[r²SCAN] orthorhombic V5InBC (Imm2): average distance from B to its 7 nearest neighbors = 2.178 Å